| crystal | symmetry | case | functional | remark | result | expt. |
|---|---|---|---|---|---|---|
| InGaZnO4 (indium gallium zinc oxide) | R3m | rhodium-for-gallium substitution (RhGa), 1 out of 4 | B1WC | - | computed widest gap near the Fermi level 1.961 eV; computed gap between filled and empty levels 1.961 eV; net spin moment of the cell 2 μB; largest spin moment on one atom 1.420 μB | undoped InGaZnO4 (phase not stated): band gap 3.4 eV |
| HfZr3V2N6 | P-1 | - | DFT-r2SCAN | - | density of states within about 0.4 eV of the Fermi level 0.466 states/eV per atom | - |
| Y8InSn5 | I-4 | neutral interstitial yttrium (Y_i), supercell of 28 atoms | DFT-r2SCAN | - | largest shift of a host atom 0.339 Å | - |
| V4AuC2S | P-6m2 | - | r2SCAN+D3(BJ)-ATM | - | formation energy -0.7 eV per atom | - |
| Ge5Si3C2 | Imm2 | (100) slab, 5.4 Å thick | DFT-HSE06 | - | computed band gap 0.0 eV | - |
| GdH3 (gadolinium(III) hydride) | P-3c1 | neutral hydrogen vacancy (VH) (5-fold site), supercell of 24 atoms | DFT-PBEsol | doubtful | spin polarisation near the Fermi level -52.94 % | - |
| Nb (columbium) | - | (001) slab, approximately 14 Å thick, with Ta on the outermost Nb sites | HSE12 | - | computed band gap 0.0 eV | - |
| Mg3Y3Zn2Al | P-62m | (10-10) surface, 19.7 Å film | DFT-r2SCAN | - | mean distance to the nearest neighbour 2.907 Å; distance between the film's outermost nuclei 18.47 Å; shortest distance between two atoms 2.801 Å | - |
| ZrSSe | Pmn21 | sheet, 2 layers | r2SCAN+D3(BJ)-ATM | - | hole mass (harmonic mean over directions) 0.236 m_e | - |
| Zr7TaAu2C4As2 | Cm | dopants close together | DFT-r2SCAN | doubtful | interaction energy of the pair (negative for attraction) -0.001 eV | - |
| Rh4Co5 | I4/mmm | (100) surface, 7.7 Å film | WC | doubtful: it includes the strain energy of another functional's geometry | surface energy 2.9 J/m² | - |
| Sc4AgZn2In | R-3m | aluminum-for-zinc substitution (AlZn), 1 out of 8 | DFT (LDA) | - | density of states within about 0.4 eV of the Fermi level 0.890 states/eV per atom | - |
| LaRhP | P6_3/mmc | - | DFT-r2SCAN | - | lattice constant a 4.120 Å; lattice constant c 8.414 Å | - |
| RuPtAl4 | R-3m | mercury-for-aluminum substitution (HgAl) (4-fold site), 1 out of 16 | mBEEF | - | substitution energy 1.8 eV | - |
| YH2Cl | P6/mmm | (11-20) slab, 3.8 Å thick | DFT-HSE06 | - | ionization energy 6.9 eV | - |
| Y3MoO6 | R-3 | - | DFT-HSE06 | - | elastic constant C33 198.0 GPa; elastic constant C44 61.20 GPa; largest spin moment on one atom 2.010 μB; Poisson's ratio (Hill average) 0.331 | - |